MgMnPt4Au2N2 (I4/mmm) (on the lattice of MgMnNi4Au2N2) was studied in AM05, where its magnetic moment equals 0.3 Bohr magnetons per atom. Br2I3InK4 (No. 12) was studied in PBEsol (remark: doubtful), where its conduction-band effective mass equals 0.39 m_e. Al4GaP5 (No. 160) was studied in PBEsol, where its double refraction (n_e − n_o) equals -0.011. Within PBEsol, Au2MgMo (No. 123) is found to have a mean Fermi speed of 5.585 10⁵ m/s, an isotropic shear modulus μ (Hill approximation) of 49.70 GPa, a Hill-averaged Young's modulus of 134.5 GPa, an elastic stiffness c11 of 204.1 GPa, an elastic stiffness c12 of 98.28 GPa and an elastic stiffness c13 of 146.3 GPa. TaSi (P213) was studied in HSE06, where its volume equals 16 Å³/atom. Within PBEsol, La2PoSe2 (No. 12) is found to have a mean clamped-ion dielectric constant of 8.998 and a zero-frequency electronic refractive index (directional average) of 3.000. Within r2SCAN, Na2O6OsSr (No. 225) is found to have a volume of 15 Å³/atom. Within SCAN, Heusler ZrPd2Al (Fm-3m) (+3% biaxial strain in the (001) plane, other dimensions held) is found to have a mean density of states in a window of roughly ±0.2 eV centred on E_F of 0.641 states/eV per atom, a mean Fermi speed of 4.401 10⁵ m/s, a strain energy per atom of 29.03 meV/atom and an average in-plane normal stress (+ tensile, − compressive) of 9.029 GPa. antimonic oxide (No. 43) (+2% (001) biaxial strain) was studied in r2SCAN (remark: doubtful: two programs disagree under PBEsol), where its cell parameter along the c axis equals 4.704 angstrom, its density ρ equals 5.330 g/cm3, its minimum first-shell coordination distance d_min of Sb equals 1.911 angstrom, its distance from Sb to its farthest first-shell neighbor equals 1.982 angstrom and its strain perpendicular to the (001) plane equals -4.152 %. In the lab, unstrained Sb2O5 (C2/c) shows a density of 6.7 g/cm³. Ag3AuO2 (No. 166) was studied in HSE06, where its unit-cell edge length a equals 6.985 angstrom, its cell parameter along the c axis equals 7.776 angstrom, its density ρ equals 8.378 g/cm3 and its nearest-neighbor distance averaged over all atoms equals 2.052 angstrom. Within r2SCAN, Au2BaSe4Sn (No. 23) is found to have a frequency of the lowest Γ-point optical mode (negative values denote imaginary frequencies) of 30.57 cm^-1. Within PET-OMAD-S (machine-learned potential), I6SnZr (No. 148) is found to have a volume of 38 Å³/atom. Within PBEsol, Ag2AuO4TiTl (No. 111) is found to have a ΔH_f of -0.8 eV atom⁻¹. Within r2SCAN, Fe2Ni3Pt (No. 123) is found to have a ΔH_f of -0.1 eV atom⁻¹. CNTaZr (No. 186) (in the unit cell of TaNbCN) was studied in PBEsol, where its phonon-limited basal-plane resistivity at 300 K equals 16.46 uOhm cm, its phonon-induced electrical resistivity in the c direction at 300 K equals 48.53 uOhm cm, its dimensionless electron–phonon coupling λ_el-ph equals 0.360 and its electron mean free path at 300 K equals 8.876 nm. Al6N8SnZn (No. 111) was studied in PET-OMat-S (machine-learned potential), where its volume equals 11 Å³/atom. Within PBEsol, Mg2ZrRh4Ge (P4/mmm) is found to have a mean density of states in a window of roughly ±0.2 eV centred on E_F of 0.270 states/eV per atom, an isotropic shear modulus μ (Hill approximation) of 68.71 GPa, a Hill-averaged Young's modulus of 182.1 GPa, an elastic stiffness c11 of 262.7 GPa, an elastic stiffness c12 of 107.4 GPa and an elastic stiffness c13 of 150.2 GPa. Within DD-RSH-CAM, AlAu2GaSSe3 (No. 1) is found to have a calculated band gap of 2.3 eV. NbPt3 (No. 194) was studied in PET-OMat-S (machine-learned potential), where its elastic stiffness c44 equals 75.07 GPa, its Γ-point frequency of the computational cell's topmost phonon branch equals 175.2 cm^-1, its Poisson's ratio (Voigt–Reuss–Hill average) equals 0.326, its aggregate compressional wave velocity V_P equals 4.527 km s⁻¹, its v_t (polycrystal) equals 2.301 km s⁻¹ and its Debye characteristic temperature from elastic data equals 305.0 K. Within WC, B2HfIr2 (No. 139) (in the unit cell of HfCo2B2) is found to have a mean density of states in a window of roughly ±0.2 eV centred on E_F of 0.377 states/eV per atom. Within MN12-SX, NaCl-type magnesium telluride is found to have a calculated band gap of 1.7 eV. Experiment gives MgTe (phase not stated) a band gap of 3.49 eV. Within PET-OMAD-S (machine-learned potential), CGe3Si2Sn2 (No. 8) is found to have an isotropic shear modulus μ (Hill approximation) of 39.36 GPa, a Hill-averaged Young's modulus of 100.5 GPa, a Poisson's ratio (Voigt–Reuss–Hill average) of 0.277, a Vickers hardness H_V from an empirical formula of 5.944 GPa, an aggregate compressional wave velocity V_P of 5.001 km s⁻¹ and a v_t (polycrystal) of 2.776 km s⁻¹. Within r2SCAN, full-Heusler Fe2MnSi (uniaxial strain ∥ [001]: +1.5%, transverse dimensions constant) (remark: doubtful; without LO-TO splitting) is found to have a top zone-centre optical mode of 353 cm^-1. Within r2SCAN, AuCaPt2Y2 (No. 107) (remark: without LO-TO splitting) is found to have a top zone-centre optical mode of 208 cm^-1.